Simulation summary

r2SCAN+U run on CrCuF₆ (space group R32, no. 155) finished: volume = 11 A^3/atom
r2SCAN run on ScNa₃O₃ (space group Pm-3m, no. 221) finished: ρ = 3.04 g cm⁻³, cohesive energy = 4.50 eV per atom
G0W0 with spin-orbit coupling run on lutetium oxychloride (LuOCl) (space group C2/m, no. 12) finished: calculated VBM–CBM gap = 6.7 eV
r2SCAN run on LiAg2O2 (space group P2/m) finished: volume = 17 A^3/atom
r2SCAN run on WBr₂Cl₂ (space group Cmmm, no. 65) finished: cohesive energy = 3.39 eV per atom
r2SCANh run on vanadium tetrafluoride (VF₄) (space group P2₁/c, no. 14) finished: calculated VBM–CBM gap = 3.1 eV
r2SCAN run on AlMnB (space group Cmcm, no. 63) finished: energy of the FM state above the lowest magnetic order (collinear or noncollinear) = 97 meV per magnetic atom
r2SCAN+U run on MnKRbF₆ (space group F-43m, no. 216) finished: maximum atomic magnetic moment μ_max = 2.50 μB, saturation magnetisation μ_0M_s = 0.21 T, energy of the lowest non-ferromagnetic order relative to the ferromagnetic state = 0.0 meV per magnetic atom